[r2SCAN+SOC] orthorhombic molybdenum monoboride(1 0 0), t_film = 4.7 Å: work function = 4.3 eV
[SevenNet-0 (machine-learned potential)] tetragonal LaCo2BP [I4mm, No. 107], neutral cobalt monovacancy, 25-atom host supercell, chemical potentials taken from the elemental phases: formation energy = 1.8 eV
[LDA (VWN)] SrRh2Bi2 [P21/m], (100) surface, 9.6 Å film (remark: doubtful: it includes the strain energy of another functional's geometry): surface energy = 0.8 J/m²
[MACE-MPA-0 (machine-learned potential)] orthorhombic silver indium selenide(0 1 0) [Pna21, No. 33], t_film = 12.8 Å: surface energy = 0.3 J/m²